compound  symmetry  case  theory  remark  result
Cl_ad on free-standing ML GaSe  -  -  HSE06 hybrid DFT  not checked against measurements  binding energy of the free neutral atom to the sheet (positive if bound) 1.09 eV
an extra Sb atom in amorphous Si2N2O  -  Fermi level at mid-gap  r2SCAN meta-GGA  not checked against measurements; a learned potential made the glass; the guest binds to a flaw of the glass in some cells  minimum-energy charge state q 0.00 e
clean Ru(0001)  -  HfCl4 adsorbed on a full inhibitor layer of benzenethiol (bound by PhSH → C6H5* + S* + ½ H2; 1.9 per nm²), less one molecule per cell,, A = 1.57 nm² per cell  r2SCAN+rVV10  not checked against measurements  energy of molecular adsorption, with negative values meaning bound -2.83 eV
HCO(ads) → CO(ads) + H(ads) on Al-terminated RuAl(100)  -  -  rev-vdW-DF2  this method missed its lab check  activation energy (Ea) relative to the adsorbed reactant state 0.72 eV
3C-SiC  F-43m, no. 216  Cr substitutional on C (Cr_C), charge state +1, 3 unpaired electrons, off-site Cr resembling a vacancy-interstitial pair, free-carrier scattering neglected, defect concentration 1 × 10²⁰ cm⁻³  HSE06 (partly with r2SCAN force constants) + T-matrix and Boltzmann transport  the same calculation in r2SCAN missed its lab check on dopants that give free carriers; leaves out scattering by the defect's spin or reorientation; may not be converged in the phonon mesh  lattice thermal conductivity at 300 K with defect scattering from the mass difference only 299 W/(m K)
clean W(110)  -  ordered monolayer of the amine C6H7N (R-NH2 → RNH2*, R = phenyl), molecular coverage 3.54 nm⁻², 1 per periodic cell  r2SCAN+rVV10 on rev-vdW-DF2 geometries  this kind of calculation missed its lab check; such changes were mostly too negative  ΔWF upon coating -2.21 eV
hydroxylated monoclinic HfO2(-111), with 2.3 terminal OH and 2.3 bridging OH per nm²  -  N atom (in C9H17HfN2O3; bonded to 2 C and Hf, and to Hf of the surface; one of 2 alike) of the adsorbed product of the step O-Hf(C5H5)(NMe2)2* + O3 → O-Hf(C5H5)(NMe2)(NMeCH2-OOOH)* (earlier: HfCp(NMe2)3 binds at O-H and loses NMe2 as HNMe2), coverage 0.76 per nm²  r2SCAN ΔSCF on r2SCAN+rVV10 geometries  its lab check passed, but had no case like this; the product may have lower forms  N 1s XPS binding energy referred to the vacuum level of the surface before adsorption and calibrated to a single measured peak 403.18 eV
the gas-phase dissociative ionization e⁻ + GeOCl2 → GeOCl + Cl⁺ + 2 e⁻  -  -  CCSD(T)//ωB97X-D3(BJ)  not checked against measurements  thermochemical threshold at 0 K 16.28 eV
monoclinic ZnGaInO4  P2/m, no. 10  Pt substitutional on Ga (Pt_Ga), Ga and Zn ordered in rows, charge 0, spin 1/2, about Cs symmetry, nucleus: Ga with 5 O at 1.91 to 2.02 Å, 3.14 Å from the atom with the most spin  PBEsol on HSE06 geometries  the isotropic part lacks core polarization  ⁶⁹Ga isotropic hyperfine coupling -21.7 MHz; anisotropic part (A∥ − a_iso)/2 of the ⁶⁹Ga hyperfine interaction 0.36 MHz
otherwise adsorbate-free Si(001)(2×1)  -  band of the Ge-Cl stretch of Cl bonded to Ge (one mode per cell) at the reacting site before the step H* + Cl* → HCl(g) (at neighbouring atoms of two dimers in one row (Si-H and Ge-Cl)), in-plane cell area of 2.4 nm²  DFT (PBEsol)  -  ω_harm 365 cm^-1
Rh(cyclo-CCHCHCHCH)(CH2CHCHCH2)* → Rh(CH2CHCHCH2)* + cyclo-CCHCHCHCH* on Rh(211)  -  -  r2SCAN+rVV10//rev-vdW-DF2  this method puts whole depositions too far uphill; the slab's lower magnetic state isn't used  reaction energy at infinite separation of the adsorbed species -0.20 eV
amorphous 2:1:1 indium-gallium-zinc oxide  -  In atom (bonded to 6 O at 2.15 to 2.23 Å), pristine, quenched model 1  LAK on r2SCAN geometries  such values missed their lab check, which had only other elements; a learned potential made the glass; the sign means little, as η is near 1  ¹¹⁵In NMR quadrupolar coupling parameter C_Q -60 MHz
MoO2(N(CH3)2)Br + SiH3Br channel of the bimolecular gas-phase MoO2Br2 + SiH3N(CH3)2 reaction  -  -  transition-state theory with Eckart tunneling on r2SCAN-D4//ωB97X-D3(BJ)  not checked against measurements  log10 of the high-pressure-limit rate constant (cm³ molecule⁻¹ s⁻¹) at 100 °C -20.6; log10 of the high-pressure-limit rate constant (cm³ molecule⁻¹ s⁻¹) at 200 °C -19.7; log10 of the high-pressure-limit rate constant (cm³ molecule⁻¹ s⁻¹) at 300 °C -19.0; log10 of the high-pressure-limit rate constant (cm³ molecule⁻¹ s⁻¹) at 400 °C -18.5
indium zinc oxide (amorphous, 1 In per 1 Zn)  -  O atom (bonded to 2 In and 2 Zn; 2.83 Å from the defect) at an O vacancy holding one H (charge +1; as H on metal; the missing O was bonded to 3 In and 1 Zn; nearest metals In at 2.0 Å, In at 2.3 Å, In at 2.5 Å, Zn at 2.6 Å and Zn at 2.6 Å)  LAK on r2SCAN geometries  such values missed their lab check; a learned potential made the glass  electric quadrupole coupling constant C_Q of the O-17 nucleus -2.19 MHz
all-amorphous Al2O3-on-InGaZn4O7 stack  -  added Si atom (bonded to 4 O at 1.58 to 1.67 Å; 3.4 Å into the amorphous InGaZn4O7 from the interface) at Si on Zn's site with added H (charge +1; 2.6 Å into the amorphous InGaZn4O7 from the interface) in a stack  HSE06 hybrid DFT  one small model of the interface; includes a wider rearrangement of the stack  IAO-derived net atomic charge q(Si) in the ground state 1.62 e
the Σ77 (8-23)[11-2] symmetric tilt grain boundary in fcc Cu  -  -  LAK + Landauer transport  the same calculation in r2SCAN missed its lab check  resistance–area product (RA) 0.149 fΩ m²; mean electron reflection probability 14.5 %; specific Landauer conductance (per unit area) 0.9714 ×10¹⁵ S/m²
amorphous 1:1:4 indium-gallium-zinc oxide  -  Zn atom (bonded to 4 O; 3.84 Å from the defect) at an O vacancy (charge 0; the missing O was bonded to 1 In, 1 Ga and 1 Zn; nearest metals In at 1.9 Å, Zn at 2.0 Å, Ga at 2.0 Å, Zn at 3.2 Å and Zn at 3.3 Å)  r2SCAN meta-GGA  not checked against measurements; a learned potential made the glass; it may ionize in a larger cell; with the core hole its sign may differ  initial-state zinc 1s core-electron binding energy minus its mean value in the film without defects 0.23 eV; initial-state Zn 1s core-level binding energy shift relative to the same atom in the defect-free structure 0.29 eV
clean Mo(110)  -  inhibitor layer of phenol (bound by phenol → C6H5O* + ½ H2), A = 1.54 nm² per cell  rev-vdW-DF2//r2SCAN+rVV10  r2SCAN+rVV10 missed its lab check on layers' densities and losses  saturation coverage, until sites run out or further molecules gain over 2.0 eV less than the first 2.6 molecules per nm²
pre-reaction complex of the gas-phase silylation IrCl3 + Si2H6 → Ir(SiH3)Cl2 + SiH3Cl  -  multiplicity = 3  ωB97X-D3(BJ)  -  ΔS(298 K, 1 bar) relative to separated reactants -171.8 J/(mol K); Ir–H bond length (additional bond between the reactants) 1.72 Å; Ir-H MBO (additional reactant–reactant bond) 0.42; Ir–Si bond length (additional bond between the reactants) 2.62 Å; Ir-Si MBO (additional reactant–reactant bond) 0.41; sum of Hirshfeld charges on the atoms of the first reactant -0.31 e
freestanding (001)-oriented Hf0.5Zr0.5O2 thin film 6 cation layers thick, cut from the ferroelectric orthorhombic Pca2_1 phase  -  each surface takes up 1 NH3 per 26 Å² cell, polar direction c, Hf and Zr ordered in alternate layers, face polarities refer to the film as cut  PBEsol on r2SCAN+rVV10 geometries  not checked against measurements; the film left that phase as it relaxed, and what it became depends on the search  surface excess energy per unit area relative to the parent crystal and gaseous NH3 at 0 K, averaged over both sides 0.752 J/m²; relative energy (references: bulk monoclinic P21/c and free NH3, 0 K) 262.7 meV per cation
gaseous Nb(NtBu)(OH)2  -  name: (tert-butylimido)dihydroxoniobium  PBE0-D3(BJ)//ωB97X-D3(BJ)  not checked against measurements  first vertical ionization energy 7.12 eV; adiabatic ionisation potential (AIP) 6.69 eV; VEA 0.47 eV; adiabatic electron affinity 0.62 eV; anion vertical detachment energy 0.66 eV
L10 CuAu  P4/mmm  -  RPBE + Boltzmann transport with electron-phonon scattering  the same calculation in r2SCAN missed its lab check on Hall coefficients for a constant mean free path; the lattice has imaginary phonons at 295 K in one or more functionals  ordinary low-field Hall coefficient RH for B ∥ a at 295 K (negative for electrons) -0.502 ×10⁻¹⁰ m³/C; ordinary Hall resistivity per unit field ρH/B at 295 K for weak B along c (negative for electron-like conduction) -0.122 ×10⁻¹⁰ m³/C; direction-averaged ordinary low-field Hall coefficient RH at 295 K (negative for electrons) -0.375 ×10⁻¹⁰ m³/C; phonon-limited Hall mobility at 295 K from direction-averaged transport coefficients 11 cm²/(V s)
SiClF3 on Ni-terminated δ-Ni2Si(100), axes b < a < c  -  -  rev-vdW-DF2  this method missed its lab check  ΔE_ads (negative for stable adsorption) -0.49 eV; E_f (vs. HF(g), SiH4(g), HCl(g), H2(g)) -5.13 eV
β-Ga2O3  C2/m, no. 12  Cr substitutional on Ga (Cr_Ga), charge +1, spin 1, on the Ga site with 6 O at a mean 2.00 Å, about Cs symmetry, nucleus: Cr with 6 O at 1.85 to 2.02 Å, part of the defect and with the most spin  HSE06 hybrid DFT  not checked against measurements  CQ(⁵³Cr) 32.8 MHz; EFG asymmetry parameter η 0.57